Simulation summary

transition-state theory on rev-vdW-DF2//r2SCAN+rVV10 gives the reaction [C4H10N]* + HfCl4 → Cl* + [C4H10N]HfCl3 at a full inhibitor layer of butylamine (bound by BuNH2 → C4H10N* + ½ H2; 6.1 per nm²), less one molecule per cell, on bare Cu(111) slab (1.48 nm² cell, gas at 10 Pa) (remark: not checked against measurements; from a constrained structure, not a true saddle; the top may be a constrained point on the way into the layer; with estimated vibrations) an Arrhenius activation energy referenced to the adsorbed state at 250 °C of 1.00 eV, a log10 of the forward rate constant from the adsorbed state (s⁻¹) at 250 °C of 3.1, a log10 of the rate constant of the reverse reaction in s⁻¹ at 250 °C of -1.4 and a log10 of the reactive sticking coefficient at 250 °C of -10.4. r²SCAN gives a suspended (100)-oriented film, 0.72 nm in thickness, of Al1 Ni1 in Pm-3m, No. 221 (5 atomic layers, both faces Al-terminated, with 6.1 N atoms/nm² adsorbed in an ordered layer on the top face) a relaxed interlayer spacing d_1,2 (layers numbered from the top) of 1.491 angstrom, a relaxed interlayer spacing d_2,3 (layers numbered from the top) of 1.446 angstrom and a relaxed interlayer spacing d_3,4 (layers numbered from the top) of 1.489 angstrom. r2SCAN ΔSCF gives an In atom (with a share of the trapped electrons; neighbours O at 2.15, 2.19, 2.27 and 2.31 Å; nearest metal In at 2.78 Å; 1.77 Å from the defect) at an O vacancy holding one H (charge -1; as H on metal; the missing O was bonded to 3 In; nearest metals In at 1.8 Å, In at 2.0 Å, In at 2.5 Å, Zn at 2.6 Å and In at 3.6 Å) in a-In–Ga–Zn–O with cation ratio In:Ga:Zn = 3:1:1 (remark: not checked against measurements; a learned potential made the glass; metals trap two of the electrons, and in HSE06 such forms are almost never as stable as charge +1; without the cell's charged background, about 0.2 eV higher per unit of positive charge) a core-electron binding energy shift ΔCEBE of In 3d from the In mean in the defect-free film of -0.28 eV. LDA predicts that polar orthorhombic (Pca21) ZrO2 with uncompensated vacancies on 1.56% of the O sites ((111) film at 0% biaxial strain, Zr32O63 cell, single domain, axis 1 the long one and 3 along the polarization as counted from fluorite) (remark: not checked against measurements) has an e33 of -1.98 C/m2, an e31 of -1.13 C/m2, an e32 of -1.69 C/m2, an e15 of -0.17 C/m2 and an e24 of 0.76 C/m2. PBEsol on r2SCAN+rVV10 geometries predicts that a freestanding (-111)-oriented monoclinic HfO2 (P21/c) thin film with a thickness of 6 cation layers (2×1 cell, bare) (remark: not checked against measurements) has a γ_surf (mean of both faces) of 1.18 J m-2, a ΔE vs. bulk monoclinic (P21/c) of 266.9 meV per cation and an absolute vacuum-level difference between the two surfaces of 0.00 eV. HSE06 on r2SCAN geometries gives a Ga atom (bonded to 4 O at 1.81 to 1.86 Å) in InGaZnO4 in a low-density amorphous state at 5.24 g/cm³ (defect-free, quenched sample 5) (remark: such values missed their lab check; a learned potential made the glass) a ⁷¹Ga C_Q of -15.0 MHz. rev-vdW-DF2 gives the reaction Rh(cod)(Cp)* + O* → Rh(cod)* + cyclo[CH(O)CHCHCHCH]* on Rh(111) precovered with 7.6 O per nm² (1.57 nm² cell, cod: 1,5-cyclooctadiene) (remark: this method missed its lab check on clean surfaces' barriers; the layer rearranges into a higher form than its reference, and a lower one may exist; the barrier may be too high, as the path starts above the reactants' lowest state; the search may have missed a lower arrangement of the layer; the barrier may be too low, as DFT didn't follow the whole path; the path may rise further; only an estimate, as no saddle converged) an E_act vs. separately adsorbed reactants of 1.80 eV. HSE06 predicts that a nitrogen vacancy defect complexed with phosphorus incorporated on the silicon sublattice in beta-Si3N4 in P63/m, No. 176 (charge -1, spin 1/2, on the N site with 3 Si at a mean 1.74 Å, about C1 symmetry, nucleus: Si with 4 N at 1.71 to 1.74 Å, 3.03 Å from the atom with the most spin) (remark: this charge is never the stable one) has a site spin magnetisation (Voronoi-cell integration) of 0.011 electrons, a s contribution to the site's PAW-sphere spin magnetisation of 0.003 electrons, a net p-electron spin within the atom's projector augmented-wave sphere of 0.005 electrons and a d-projected spin magnetization within the atom's PAW sphere of 0.001 electrons. HSE06 gives interstitial Nb in diamond cubic Si in Fd-3m (in its lowest form at each charge) (remark: the spin is unsure) a trace of the relaxation volume tensor for q = +1, E_F at the VBM of 9.6 Å³, a trace of the relaxation volume tensor for q = +1, E_F at the CBM of 6.8 Å³, a biaxial strain coefficient of the formation energy ((001) plane, tensile strain positive) in charge state +1, Fermi energy at the valence-band maximum of -74 meV/% and a formation energy strain slope, uniaxial tension ∥ [110], q = +1, E_F − E_VBM = 0 of -35 meV/%. rev-vdW-DF2 predicts that adsorbed cyclo-C(CH3)N(CH3)SiN(CH3) on the (111) surface of iridium (remark: this method missed its lab check) has a formation energy referenced to gas-phase CH4, NH3, SiH4 and H2 of 1.47 eV. r2SCAN+rVV10 gives polar orthorhombic (Pca21) Hf0.5Zr0.5O2 with Y on 12.5% of the cation sites and Nb on 12.5% of the cation sites (stress-free, one quasi-random Hf12Zr12Y4Nb4O64 cell, uniform polarization reversal with the polar and spacer layers swapping roles) a mean anion displacement relative to the cations of 0.565 angstrom and an anion effective charge Z_eff averaged over its displacement of -1.97 e. LDA gives rutile TiO2 ((101) film strained 25% of the way to the lattice of MoO2, space group P21/c, the ideal rutile cell's axes) (remark: the same calculation in r2SCAN+rVV10 missed its lab check; r2SCAN+rVV10 missed a lab check of how strain shifts anatase's soft mode; undoped rutile TiO2 comes out much too soft) an ω_soft (E ∥ a) of 85 cm^-1, a soft-mode frequency along the b axis of 82 cm^-1, a c-axis soft-mode frequency of 85 cm^-1, a fractional soft-mode contribution to ε_ion along a of 0.43, a ratio of the soft-mode dielectric strength to the ionic permittivity along b of 0.28 and a soft-mode fraction of the ionic dielectric constant along c of 0.85. scalar-relativistic r2SCAN gives the He + As system (two neutral atoms in free space) (lowest electronic state found, head-on collision, by centre-of-mass energy) (remark: not checked against measurements) a distance of closest approach at 1000 eV of 0.2316 angstrom and a distance of closest approach at 3000 eV of 0.1319 angstrom. RPBE//rev-vdW-DF2 predicts that the reaction CCCCC* → CCC* + C2* on Al/Ir-terminated IrAl(110) (remark: not checked against measurements) has a surface reaction energy ΔE, each adsorbate in its own cell of -0.07 eV. ωB97M-V//ωB97X-D3(BJ) gives gaseous TiMe (name: methyltitanium) a Ti 4s component of the MO emptied upon vertical ionization of 75 %, a Ti 3d component of the MO emptied upon vertical ionization of 19 %, an ionized-orbital character not attributable to occupied free-atom shells (vertical ionization) of 5 % and an RMS radius of the orbital vacated by vertical ionization of 1.9 angstrom. HSE06 (relaxed in HSE06) predicts that hydrogen interstitial (H_i) in amorphous In-Zn oxide with In:Zn = 1:2 (Fermi level at the conduction band minimum, against ½H2) (remark: a learned potential made the glass; not checked against measurements; some of its traps are shallow in r2SCAN, and may ionise in a larger cell) has a standard deviation of the defect formation energy across sites (q = -1) of 0.44 eV and a σ(E_form) over sites (q = -1, hydride only at q = -1) of 0.38 eV. scalar-relativistic MP2 predicts that the F + As system (two neutral atoms in free space) (lowest electronic state found, head-on collision, by centre-of-mass energy) (remark: not checked against measurements; less sure, as one determinant describes the pair poorly) has a distance of closest approach at 3000 eV of 0.2736 angstrom. scalar-relativistic LDA gives the Si + Y system (two neutral atoms in free space) (lowest electronic state found, relative to the separate atoms) (remark: not checked against measurements) a pair interaction energy at an interatomic distance of 0.5 Å of 1094.6 eV, a pair interaction energy at an interatomic distance of 0.6 Å of 612.8 eV, a pair interaction energy at an interatomic distance of 0.7 Å of 372.6 eV, a pair interaction energy at an interatomic distance of 0.8 Å of 243.5 eV, a pair interaction energy at an interatomic distance of 0.9 Å of 164.4 eV and a pair interaction energy at an interatomic distance of 1 Å of 110.1 eV. ωB97X-D3(BJ) gives an intermediate of the gas-phase ligand exchange Ru(EtCp)2 + Al(CH3)3 → Ru(EtCp)(CH3) + Al(EtCp)(CH3)2 (singlet, with both the old and the new bonds) an entropy change from the isolated reactants at 298 K and 1 bar of -186.4 J/(mol K), a length of the additional Ru-Al bond between the two reactants of 2.74 angstrom, a Mayer bond order of the additional Ru–Al bond between the two reactants of 0.16, a length of the additional Ru-H bond between the two reactants of 2.12 angstrom, a Mayer bond order of the additional Ru–H bond between the two reactants of 0.13 and a Hirshfeld group charge Q of the atoms originating from the first reactant of 0.23 e. r²SCAN gives interstitial H in wurtzite GaN in P63mc (charge -1, C3v symmetry, local vibrational mode: the 2nd highest of 2) a harmonic vibrational frequency of 1256 cm^-1 and an ω_harm (defect H → D) of 923 cm^-1. r2SCAN+rVV10 predicts that the etch step *Ga + *AsH + HF(g) + HF(g) → *Ga-F + *AsH-H + HF(g) (HF splitting its H-F bond over Ga and AsH, with a second HF as the proton's relay) on GaAs(110), with one OH on each top Ga and one H on each top As (1.35 nm² cell) (remark: not checked against measurements; the surface is metastable, as it has a lower form) has an E_coads of both molecules before reaction (negative if bound) of -1.86 eV, a ΔE_r from isolated reactants to desorbed products of 0.76 eV and a reaction energy before product desorption, relative to the separated reactants of 0.21 eV. one-shot HSE06 on r2SCAN+rVV10 orbitals and geometries predicts that a freestanding rutile-type TiO2 (P42/mnm) nanosheet with (101) faces and a thickness of 6 cation layers (2×1 cell, with 1 H2O taken up on each face per 50 Å² cell) (remark: not checked against measurements; sensitive to the arrangement of H; one-shot gaps come out too wide in this compound; the k-mesh can miss a band edge) has an electron affinity averaged over both surfaces of 3.19 eV and a computed band gap (counting any surface states) of 4.04 eV. r2SCAN+rVV10 predicts that wurtzite-type Al0.75Sc0.25N with yttrium substituted on 4.17% of the cation sites (stress-free, one quasi-random Al34Sc12Y2N48 cell) has a CN_eff(Al) of 4.0, an average bond distance of Al to its bonded neighbors of 1.905 angstrom, a CN_eff(Sc) of 4.0, an average bond distance of Sc to its bonded neighbors of 2.080 angstrom, a CN_eff(Y) of 4.0 and an average bond distance of Y to its bonded neighbors of 2.201 angstrom. HSE06 on r2SCAN geometries gives a Ga atom (bonded to 4 O; 3.13 Å from the defect) at interstitial H (charge -1; as a hydroxyl; nearest metals Ga at 2.4 Å, Zn at 2.6 Å, In at 3.0 Å, Ga at 3.1 Å and Zn at 3.3 Å) in a-In–Ga–Zn–O with cation ratio In:Ga:Zn = 1:3:2 (remark: such values missed their lab check; a learned potential made the glass; metals trap two of the electrons, and in HSE06 such forms are almost never as stable as charge +1; includes a lasting rearrangement of the glass) a ⁷¹Ga C_Q of 9.9 MHz.